Simulation summary

We ran Boltzmann equation in PET-MAD, on a structure that the potential relaxed and DFT didn't on AlLaB2O6 in R-3 (temperature: 300) and found that its average lattice thermal conductivity at 300 K from the Boltzmann transport equation with a machine-learned potential is 3.03 W m⁻¹ K⁻¹, its lattice thermal conductivity along the most conductive direction at 300 K from the Boltzmann transport equation with a machine-learned potential is 3.41 W m⁻¹ K⁻¹, its Boltzmann-transport lattice thermal conductivity κ_l along the poorest-conducting direction at 300 K from a machine-learned force field is 2.28 W m⁻¹ K⁻¹, its ratio of κ_L along the most conductive direction to that along the least conductive at 300 K (Boltzmann transport, ML interatomic potential) is 1.49, its MLIP-BTE average κ_lat at 300 K with no isotope scattering is 3.07 W m⁻¹ K⁻¹ and its average phonon linewidth as a percentage of frequency at 300 K from a BTE calculation with a machine learning potential (MLP) is 4.19 %.

When IrPTe in R3 (temperature: 300) is calculated with r2SCAN, the highest principal lattice thermal conductivity (LTC) at 300 K from an r2SCAN phonon BTE calculation is 32.12 W m⁻¹ K⁻¹, the mean κ_lat at 300 K with no phonon–isotope scattering (r2SCAN phonon BTE) is 33.46 W m⁻¹ K⁻¹, the four-phonon scattering rate of heat-carrying phonons normalized to their total rate at 300 K (Boltzmann equation, r2SCAN functional) is 4.6 %, the κ-weighted median phonon MFP (r2SCAN, BTE, 300 K) is 138.1 nm, the aa component of the lattice thermal conductivity tensor at 300 K (BTE with r2SCAN force constants) is 30.69 W m⁻¹ K⁻¹ and the b-axis lattice thermal conductivity at 300 K from the Boltzmann transport equation with r2SCAN is 30.69 W m⁻¹ K⁻¹.

When Al2ZnMgSb2Te2 in P3m1 is calculated with r2SCAN, the mean atomic volume is 28.9 Å³ per atom.

When Zr2ScB4N in R3m is calculated with r2SCAN, the net magnetization is 0.00 Bohr magnetons per atom.